[r2SCAN] low-density a-InGaZnO4 (ρ = 5.53 g/cm³), O atom (bonded to 2 In and 1 Ga; 2.47 Å from the defect) at interstitial H (charge -1; as a hydroxyl; nearest metals Zn at 2.5 Å, Zn at 2.5 Å, In at 2.6 Å, Ga at 2.7 Å and Ga at 2.9 Å) (remark: not checked against measurements; a learned potential made the glass; metals trap two of the electrons, and in HSE06 such forms are almost never as stable as charge +1; without the cell's charged background, about 0.2 eV higher per unit of positive charge; with the core hole its sign may differ): O 1s binding energy shift without final-state effects, relative to the O average in the defect-free film = -0.38 eV, initial-state ΔBE(O 1s) vs. the same atom without the defect = -0.27 eV
[HSE06] nitrided SiO2 on Si(110), O atom (bonded to 2 Si at 1.62 to 1.63 Å with an angle of 133°; 1.6 Å from the defect's centre; 5.6 Å into the amorphous SiO2 from the interface) at a Si dangling bond (backed by three O) (charge 0; spin moment 1 μB; 6.1 Å into the amorphous SiO2 from the interface) in a stack (remark: one small model of the interface): net charge on O from ground-state IAO population analysis = -0.91 e
[ωB97M-V//ωB97X-D3(BJ)] vapor-phase ligand metathesis of SiCl(CH3)3 with AlH3 giving SiH(CH3)3 and AlH2Cl (remark: not checked against measurements): ΔH‡ (298 K, singlet path, vs. separated reactants) = 10.3 kJ mol⁻¹
[r2SCAN+rVV10] Ru (0001), bare, reaction C6H15O3Si* + H2 → Si(nPr)(OMe)3 + H* at a full inhibitor layer of trimethoxy(propyl)silane (bound by Si(nPr)(OMe)3 → SiC6H15O3* + ½ H2; 1.9 per nm²), cell footprint 1.57 nm² (remark: this method missed its lab check on layers' densities and losses; the reference surface relaxed to a lower form): ΔE_rxn (separated reactants → adsorbed products) = -0.76 eV, energy of the separated products relative to the separated reactants = 0.50 eV, desorption energy of the gaseous by-product = 1.27 eV
[HSE06 + transition-state theory with r2SCAN prefactors] amorphous indium gallium zinc oxide (In:Ga:Zn = 1:1:4 in atomic ratio) with interstitial hydrogen, 156-atom cell, configuration 2 (remark: a learned potential made the glass; the activation energy is too high, to judge by measurements): activation energy of the defect diffusion coefficient, charge +1, 100–400 °C = 1.27 eV, log10 of the diffusion prefactor in cm²/s (charge +1, 100 to 400 °C) = -1.0
[r2SCAN on r2SCAN+rVV10 geometries] Mo(110)-(2×1)-O (θ = 1/2, 3-fold hollow sites), C atom (bonded to 3 H and C) of intact adsorbed EtSH, coverage 0.89 × 10¹⁴ cm⁻² (remark: at best metastable, as a reacted form is lower; the hole is probably overscreened in this small cell): final-state Bader charge of C, including the core-hole charge = -1.11 e, screening electrons gained by the adsorbate with the core hole (Bader count, which overstates charge transfer) = 0.44
[r2SCAN+rVV10] a bilayer of MoSSe (S-Mo-Se from the bottom) with its upper layer shifted 5/12 of the cell's long diagonal from AbA AcA stacking, sites lettered from the bottom, anions in capitals, AbA BaB is at 1/3 (remark: not checked against measurements): ΔE relative to AbA BaB stacking = 9.72 meV per unit cell, van der Waals gap (distance between facing atomic planes) = 3.244 Å, electrostatic potential jump from the vacuum below to the vacuum above = 1396.2 mV
[r2SCAN on HSE06 geometries] diamond (C), As–vacancy pair (AsC–VC), charge 0, spin 1/2, about C2h symmetry, nucleus: C with 4 C at 1.53 to 1.55 Å, 2.44 Å from the atom with the most spin, mean of 4 alike (remark: in a test radical the isotropic part was over 25% off the all-electron value): isotropic ¹³C hyperfine coupling constant = 6.28 MHz, ¹³C anisotropic hyperfine parameter b (A∥ = a + 2b) = 2.21 MHz
[optB88-vdW//rev-vdW-DF2] elementary step CCN* + * → C2* + N* on RuAl(100) with Al termination (remark: the same calculation in rev-vdW-DF2 missed its lab check; a much lower path may exist): activation energy (E_a) relative to the adsorbed reactant state = 2.40 eV
[r2SCAN with HSE06 band edges] α-quartz SiO2 (P3221), Sb on Si's site (remark: this method missed its lab check): highest stable charge state = 1 e, lowest stable defect charge state = -1 e
[CCSD(T)//ωB97X-D3(BJ)] gas-phase dissociative electron attachment e⁻ + SiMe2Cl → SiMe2 + Cl⁻ (remark: not checked against measurements): thermochemical threshold at 0 K = 0.20 eV
[HSE06] H substituting for O in a stack of monoclinic HfO2(010) sandwiched between W(110) electrodes with 5.6 extra O atoms/nm², 1.8 Å from the terminating plane of the electrode at interface 1, local bonding 2 Hf + 2 W, density per area 9.4×10¹³ cm⁻² (remark: one site in one model): defect-induced gain in Bader electrons of the electrode = 0.78, Bader charge of the H atom = -0.59 e
[HSE06 on r2SCAN geometries] In-Ga-O in the amorphous phase (In:Ga at. ratio 1:1), In atom (neighbours O at 2.07, 2.15, 2.16, 2.19 and 2.30 Å; nearest metal Ga at 3.08 Å; 4.47 Å from the defect) at interstitial H (charge 0; as H on metal; nearest metals Ga at 1.9 Å, Ga at 2.5 Å, In at 2.7 Å, Ga at 2.7 Å and In at 2.7 Å) (remark: a learned potential made the glass; this form is never the stable one in HSE06): s-orbital spin population in the atom's PAW sphere = 0.003 electrons, l = 1 projected spin population in the atom's PAW augmentation sphere = 0.003 electrons, l = 2 spin population in the atom's PAW augmentation sphere = 0.001 electrons
[rev-vdW-DF2] reaction Al(hfac)* → Al* + hfac* on Ir(111), hfac: hexafluoroacetylacetonate (remark: this method puts whole depositions too far uphill): reaction energy with each species adsorbed separately = 1.29 eV
[HSE06] substitutional Al on the Ga site plus added F near the a-SiO2/a-InGaZnO4 heterointerface (interface model 2), in the amorphous InGaZnO4, 4.1 Å away from interface 1 (remark: one site in one model): spin-only total magnetic moment of the supercell, charge state 0 = 1 Bohr magnetons, highest Hirshfeld atomic spin density, on O, q = 0 = 0.60 Bohr magnetons
[CCSD(T)//ωB97X-D3(BJ)] the gas-phase dissociative electron attachment e⁻ + BH3(thf) → BH2(thf) + H⁻, thf: tetrahydrofuran (remark: not checked against measurements): thermochemical threshold at 0 K = 3.61 eV
[r2SCAN-D4//ωB97X-D3(BJ)] reaction YF(g) + e⁻ → Y⁺(g) + F⁻(g) + e⁻ (remark: not checked against measurements; a ground state's spin is unsure): thermochemical threshold at 0 K = 9.50 eV
[r2SCAN] V_Ta in a-TaC, averaged over sites (remark: not checked against measurements; a learned potential made the glass; sites were chosen for an easy hop of the host's atom): E_form with bulk Ta as the reference = 3.23 eV
[rev-vdW-DF2//r2SCAN+rVV10] LaCl3(10-10) surface, reaction La* + 3 Cl* + 2 CO(g) → La vacancy + LaCl3(CO)2(g) at a top La atom (originally bonded to 8 Cl), simulation cell with a 1.96 nm² cross-section parallel to the surface (remark: not checked against measurements): energy of the overall reaction per atom removed = 3.61 eV
[r2SCAN+rVV10] freestanding ZrO2 membrane with (110) faces and 8 cation layers, derived from the polar oIII polymorph (Pca2_1), polar along c, each face carrying 1 H2O per 37 Å² surface cell (remark: this method missed its lab check): surface energy per unit area (mean of both faces, relative to the crystal and free H2O at 0 K) = 0.94 J m-2, adsorption energy per H2O relative to the bare film (negative if favorable) = -2.194 eV
[RPBE on r2SCAN+rVV10 geometries] single cadmium adatom on suspended monolayer WS2 (1H polytype) without defects (remark: the same calculation in r2SCAN+rVV10 missed its lab check): −ΔE_ads at the most stable site, relative to the free atom = -0.15 eV, saddle-point energy for passing through, measured from the free-atom limit = 9.85 eV
[PBEsol] Sc-substituted m-phase Hf0.5Zr0.5O2 (P21/c) with a Sc cation fraction of 6.25% and a compensating O-vacancy fraction of 1.56%, in-plane cell vectors of the polar phase's (001) plane scaled by -3% biaxial strain, own orientation of lowest energy, one special quasi-random Hf15Zr15Sc2O63 cell (remark: not checked against measurements): energy difference from the polar Pca2_1 film, E − E_film(Pca2_1) = -42.9 meV per formula unit
[HSE06 + one-dimensional multiphonon theory] beta-Si3N4, Ge-for-N substitution (GeN), 3-fold Si-coordinated N site, mean distance 1.74 Å, total magnetic moment 1 μB for q = 0 and 0 μB for q = -1, metastable configuration for q = 0 (remark: one charge is never the lowest (negative U); it has rearranged away from the named sites; the carrier changes its orbital on the way; one vibration describes it poorly; depends on where the coupling is taken; such values missed their lab check badly, and real capture can be far faster): direct multiphonon electron capture cross-section at 300 K, charge state 0 = 3.9e-24 cm², direct multiphonon electron capture cross-section at 450 K, charge state 0 = 2.6e-23 cm², C_n (300 K, direct multiphonon capture, defect charge q = 0 before capture) = 5.4e-17 cm³/s, E_a of the electron capture cross section around 300 K, defect initially in charge state 0 = 0.11 eV
[HSE06] P on In's site near the interface of HfO2 on In-terminated InP(001), 3.6 Å into the InP from interface 1, the upper cation-terminated (001) face of InP against HfO2, at a site bonded to 4 P (remark: one site in one model; includes a wider rearrangement of the stack; its depth differs with its charge; this method missed its lab check): +2/0 CTL relative to the InP VBM = 1.14 eV, thermodynamic transition level (+2/0), energy below the conduction band edge of InP = 0.19 eV, ε(+2/0) − E_VBM, a-HfO2 = 2.91 eV, energy from the +2/0 transition level up to the amorphous HfO2 CBM = 2.64 eV
[r2SCAN+rVV10] a shorted capacitor of polar (Pca21) Hf0.5Zr0.5O2 (001) between Mo(110) electrodes, 8 cation planes thick, ordered alloy, bcc Mo strained to fit the film, abrupt single-domain model, polarization counted from cubic fluorite, polarized from bottom to top, with one O vacancy between cation planes 7 and 8 from the bottom, on a site that is fourfold in the bulk, one per 79 Å², neutral cell, planes counted from the interface that the polarization points away from (remark: not checked against measurements): DOS at the Fermi level in cation layer 1 = 0.096 per eV per cation, DOS at the Fermi level in cation layer 2 = 0.0057 per eV per cation, DOS at the Fermi level in cation layer 3 = 0.00031 per eV per cation, DOS at the Fermi level in cation layer 4 = 2.8e-05 per eV per cation, DOS at the Fermi level in cation layer 5 = 8.9e-05 per eV per cation, DOS at the Fermi level in cation layer 6 = 0.0011 per eV per cation
[harmonic transition-state theory on optB88-vdW//rev-vdW-DF2] conversion of surface-bound cyclo[CH(O)CH2CHCHCHCH2CH2CH] to cyclo[CH(O)CH2CHCHCHCHCH2CH] by O adatoms, with OH* as co-product, on Cu(111) (remark: the same calculation in rev-vdW-DF2 missed its lab check on barriers): base-10 logarithm of the per-site forward rate constant in s⁻¹ at 200 °C and unit coverages = 8.1, base-10 logarithm of the per-site forward rate constant in s⁻¹ at 300 °C and unit coverages = 9.0, base-10 logarithm of the per-site forward rate constant in s⁻¹ at 400 °C and unit coverages = 9.6, log10(k_rev/s⁻¹) at 300 °C, per site at unit coverages = 4.6
[r2SCAN+rVV10] adsorbate-free CoSi2(111) cut to expose an intact Si-Co-Si sandwich layer, Si atom (in Cl5Si2; bonded to 3 Cl and Si) of reacted Si2Cl6 (split into Cl5Si2 (on Co) and Cl (on Co and Si)), coverage 0.91 × 10¹⁴ cm⁻² (remark: other products may be lower): minimum bond distance r_min(Si–Cl) = 2.04 Å, maximum Si–Cl bond length = 2.06 Å, r(Si-Si) = 2.41 Å, z − z(top heavy atom of the adsorbate-free surface) = 3.4 Å
[ωB97M-V//ωB97X-D3(BJ)] ligand-transfer intermediate in the gas-phase reaction HfF4 + SiH2Cl2 → HfHF3 + SiHCl2F, 2S+1 = 1, both reactant-side and product-side bonds present (remark: not checked against measurements): H(298 K) − ΣH(free reactants, 298 K) = 61.4 kJ mol⁻¹
[r2SCAN] amorphous In-Ga-Zn-O (In:Ga:Zn = 10:1:1), In atom (bonded to 5 O; to 4 O without the defect; 2.90 Å from the defect) at interstitial H (charge -1; as a hydroxyl; nearest metals In at 2.6 Å, In at 2.6 Å, In at 2.8 Å, In at 2.9 Å and In at 3.0 Å) (remark: not checked against measurements; a learned potential made the glass; it may ionize in a larger cell; metals trap two of the electrons, and in HSE06 such forms are almost never as stable as charge +1; includes a lasting rearrangement of the glass; without the cell's charged background, about 0.2 eV higher per unit of positive charge; with the core hole its sign may differ): In 1s binding energy shift without final-state effects, relative to the In average in the defect-free film = 0.00 eV, initial-state ΔBE(In 1s) vs. the same atom without the defect = -0.63 eV
[HSE06 on r2SCAN+rVV10 geometries] freestanding HfO2 membrane with (001) faces and 6 cation layers, derived from the polar oIII polymorph (Pca2_1), polar along c, each face with 1 NH in place of 1 O per 26 Å² surface cell, polarity labels refer to the as-cut slab (remark: not checked against measurements; the film left that phase as it relaxed, and what it became depends on the search; sensitive to the arrangement of H; the k-mesh can miss a band edge): surface ionization energy at the positive end of the polarization = 6.23 eV, IE of the P⁻ face = 6.23 eV, electron affinity χ of the positively poled surface = 1.99 eV, E_vac − E_CBM at the negative polar face = 2.00 eV, theoretical band-gap energy (counting any surface states) = 4.23 eV
[r2SCAN] ZrN (Fm-3m), free-standing (100) nanofilm (thickness 1.15 nm), 5 monolayers (remark: not checked against measurements): per-atom excess energy E_exc vs. bulk (0 K) = 0.203 eV/atom, excess energy normalized by the nominal surface area at 0 K = 1.55 J m-2
[LAK on r2SCAN geometries] a-In2O3, In atom (bonded to 6 O at 2.09 to 2.41 Å), defect-free, melt-quenched sample 4 (remark: such values missed their lab check, which had only other elements; a learned potential made the glass): ¹¹⁵In nuclear quadrupole coupling constant (C_Q) = -317 MHz